DFT results

r²SCAN+rVV10 predicts that Pnma CaTiO<sub>3</sub>(100)/F-43m SiC(110) has a work of interfacial separation of 3.08 J/m^2, a minimum atom–atom distance between film and substrate of 1.67 angstrom and an interfacial dipole of -1.85 eV.